DFT results

With B2GP-PLYP-D3(BJ)//ωB97X-D3(BJ), we obtain for the gas-phase ion-pair formation e⁻ + AlMe(NEtMe) → Al(NEtMe)⁺ + CH3⁻ + e⁻ (remark: not checked against measurements) a 0 K thermochemical limit for the reaction of 9.39 eV.

Calculations on the gas-phase dissociative ionization e⁻ + RuF6 → RuF5 + F⁺ + 2 e⁻ with B2GP-PLYP-D3(BJ)//ωB97X-D3(BJ) (remark: not checked against measurements) yield a 0 K thermochemical limit for the reaction of 19.32 eV.

Calculations on electron-impact ion-pair formation from gas-phase NbH2 giving NbH⁺ and H⁻ with CCSD(T)//ωB97X-D3(BJ) (remark: not checked against measurements) yield a 0 K thermochemical limit for the reaction of 9.05 eV.

With r2SCAN-D4//ωB97X-D3(BJ), we obtain for the gas-phase ion-pair formation e⁻ + ZrCpCl → ZrCp⁺ + Cl⁻ + e⁻ (remark: not checked against measurements) a 0 K thermochemical limit for the reaction of 7.47 eV.

With PBE0-D3(BJ)//ωB97X-D3(BJ), we obtain for the gas-phase DEA reaction GaH2(NH2) + e⁻ → GaH(NH2) + H⁻ (remark: not checked against measurements) a 0 K thermochemical limit for the reaction of 2.75 eV.

Calculations on the gas-phase dissociative electron attachment e⁻ + GaEt3 → GaEt2 + C2H5⁻ with CCSD(T)//ωB97X-D3(BJ) (remark: not checked against measurements) yield a 0 K thermochemical limit for the reaction of 3.28 eV.

Calculations on electron-impact ion-pair formation from gas-phase BFBr2 giving BFBr⁺ and Br⁻ with ωB97M-V//ωB97X-D3(BJ) (remark: not checked against measurements) yield a 0 K thermochemical limit for the reaction of 8.66 eV.

Calculations on the gas-phase dissociative electron attachment e⁻ + ZnEt(NHMe) → Zn(NHMe)⁻ + C2H5 with B2GP-PLYP-D3(BJ)//ωB97X-D3(BJ) (remark: not checked against measurements) yield a 0 K thermochemical limit for the reaction of 1.71 eV.

Calculations on the NC4H8⁻ + InCl2 fragmentation channel in DEA to gaseous InCl2(NC4H8) (ligand: pyrrolidino) with B2GP-PLYP-D3(BJ)//ωB97X-D3(BJ) (remark: not checked against measurements) yield a 0 K thermochemical limit for the reaction of 1.84 eV.

With PBE0-D3(BJ)//ωB97X-D3(BJ), we obtain for the gas-phase dissociative ionization e⁻ + SiH(NsBu2) → SiH⁺ + NsBu2 + 2 e⁻ (remark: not checked against measurements) a 0 K thermochemical limit for the reaction of 11.94 eV.

With ωB97M-V//ωB97X-D3(BJ), we obtain for the gas-phase dissociative electron attachment e⁻ + InMeBr2 → InMeBr⁻ + Br (remark: not checked against measurements) a 0 K thermochemical limit for the reaction of 1.21 eV.

Calculations on the gas-phase dissociative ionization e⁻ + NbMe → Nb + CH3⁺ + 2 e⁻ with CCSD(T)//ωB97X-D3(BJ) (remark: not checked against measurements) yield a 0 K thermochemical limit for the reaction of 12.34 eV.

Calculations on the gas-phase ion-pair formation e⁻ + WO2Me → WO2⁻ + CH3⁺ + e⁻ with B2GP-PLYP-D3(BJ)//ωB97X-D3(BJ) (remark: not checked against measurements; spin-contaminated) yield a 0 K thermochemical limit for the reaction of 11.21 eV.

With B2GP-PLYP-D3(BJ)//ωB97X-D3(BJ), we obtain for the gas-phase dissociative electron attachment e⁻ + WCp(CO)2(NO) → W(CO)2(NO) + Cp⁻ (remark: not checked against measurements; spin-contaminated) a 0 K thermochemical limit for the reaction of 4.37 eV.

Calculations on the gas-phase dissociative ionization e⁻ + SiMe2(NMe2)2 → SiMe(NMe2)2⁺ + CH3 + 2 e⁻ with B2GP-PLYP-D3(BJ)//ωB97X-D3(BJ) (remark: not checked against measurements) yield a 0 K thermochemical limit for the reaction of 8.88 eV.

With ωB97M-V//ωB97X-D3(BJ), we obtain for the gas-phase dissociative ionization e⁻ + Si(SiMe3)F2 → Si(SiMe3)F⁺ + F + 2 e⁻ (remark: not checked against measurements) a 0 K thermochemical limit for the reaction of 12.73 eV.